Simulation summary

Formula, Symmetry, System, Method, Remark, Result
orthorhombic SnAu, Cmcm, -1.5% biaxial strain in the (11-20) plane, optB88-vdW, -, density of states within about 0.4 eV of the Fermi level 0.349 states/eV per atom
stage-1 LiC6, -, "neutral C vacancy (VC), 42-atom simulation cell, -3% equibiaxial strain parallel to (0001)", GGA-PBEsol, -, density of states within about 0.4 eV of the Fermi level 0.151 states/eV per atom
hexagonal Zr3Hf, P6_3/mmc, "Na substitutional on Zr (NaZr), 5.56% Na doping", GGA-PBE, -, density of states within about 0.4 eV of the Fermi level 0.990 states/eV per atom
hexagonal VMoS2Se2, P-6m2, "Cl substitutional on S (Cl_S), 25% Cl doping", LDA, -, density of states within about 0.4 eV of the Fermi level 0.337 states/eV per atom; net spin moment of the cell 0.001 μB; largest spin moment on one atom 0.001 μB
LiPd2Sn, Fm-3m, -, BLYP, -, density of states within about 0.4 eV of the Fermi level 0.390 states/eV per atom
SnZrS2Te2, -, atomically thin sheet, r²SCAN, -, density of states within about 0.4 eV of the Fermi level 0.226 states/eV per atom
tetragonal ZrHfN2, P4/mmm, -, r²SCAN, -, density of states within about 0.4 eV of the Fermi level 0.313 states/eV per atom; shear modulus (Hill average) 162.9 GPa; Young's modulus (Hill average) 408.6 GPa; energy of mixing from HfN and ZrN in the Fm-3m structure 4.491 meV/atom; Poisson's ratio (Hill average) 0.254; longitudinal speed of sound in a polycrystal 6.860 km/s
NbWSe4, -, "Bi substituting for Nb in a sheet, 25% Bi", r2SCAN+rVV10, -, density of states within about 0.4 eV of the Fermi level 0.285 states/eV per atom
CuCr2Se4, Fd-3m, "neutral Cu vacancy, 28-atom cell", LDA, -, density of states within about 0.4 eV of the Fermi level 0.408 states/eV per atom; spin polarisation near the Fermi level 60.47 %; net spin moment of the cell 19.52 μB; largest spin moment on one atom 2.442 μB
monoclinic Ni3CoSi8, C2/m, "Pt substitutional on Ni (PtNi) (site 2 of 2), site fraction 1/9", LDA, -, density of states within about 0.4 eV of the Fermi level 0.208 states/eV per atom
trigonal TaSi5C6, P3m1, "Ga substitutional on Si (GaSi) (site 4 of 5), site fraction 1/20", GFN1-xTB (tight binding), -, density of states within about 0.4 eV of the Fermi level 0.236 states/eV per atom
hexagonal MoTaS2Se2, P-6m2, "P substitutional on S (PS), site fraction 1/8", r2SCAN+D3(BJ), -, density of states within about 0.4 eV of the Fermi level 0.397 states/eV per atom
VTaNbC3, P3m1, "neutral V vacancy, 24-atom cell", LDA, -, density of states within about 0.4 eV of the Fermi level 0.325 states/eV per atom
hexagonal NbSSe, P-6m2, "neutral Se vacancy (VSe), 24-atom host supercell", PBE+D3(BJ), doubtful, density of states within about 0.4 eV of the Fermi level 0.556 states/eV per atom
rhombohedral In2NAs, R3m, "(0001) biaxial strain ε_∥ = -2%, ordered-cell indexing", PW91, -, density of states within about 0.4 eV of the Fermi level 0.206 states/eV per atom
trigonal Ge2SiC, P3m1, "Mn substitutional on Si (MnSi) (next to 4 C), site fraction 1/8", rSCAN, -, density of states within about 0.4 eV of the Fermi level 0.132 states/eV per atom; spin polarisation near the Fermi level 25.64 %; net spin moment of the cell 4.696 μB; largest spin moment on one atom 4.010 μB
Ta2PdS6, C2/m, "neutral Pd-on-Ta antisite, 27-atom cell", LDA, -, density of states within about 0.4 eV of the Fermi level 0.216 states/eV per atom
rhombohedral NiCo3Si4, R3, "neutral Ni vacancy (VNi), 32-atom host supercell", r²SCAN, -, density of states within about 0.4 eV of the Fermi level 0.346 states/eV per atom
tetragonal LiSb, P4/mmm, "neutral Sb vacancy (VSb), 32-atom host supercell", r²SCAN, doubtful, density of states within about 0.4 eV of the Fermi level 0.282 states/eV per atom
tetragonal yttrium monoselenide, I4/mmm, -2% biaxial strain in the (001) plane, GGA-PBE, -, density of states within about 0.4 eV of the Fermi level 0.478 states/eV per atom
LaSn2Pb, P4/mmm, -, r²SCAN, -, density of states within about 0.4 eV of the Fermi level 0.551 states/eV per atom
trigonal CrHf2N3, P-3m1, -, rSCAN, -, density of states within about 0.4 eV of the Fermi level 0.291 states/eV per atom; spin polarisation near the Fermi level -10.03 %; largest spin moment on one atom 2.303 μB
monoclinic Pd6Ba3P3SbAs2, Cm, -, GGA-PBEsol, -, density of states within about 0.4 eV of the Fermi level 0.410 states/eV per atom; energy of mixing from BaPd2PAs and BaPd2PSb in the P4mm structure 5.826 meV/atom
hexagonal FeCrB4, P-6m2, "neutral B vacancy (VB) (site 1 of 2), 24-atom host supercell", LDA, -, density of states within about 0.4 eV of the Fermi level 0.522 states/eV per atom; spin polarisation near the Fermi level -2.93 %; largest spin moment on one atom 0.688 μB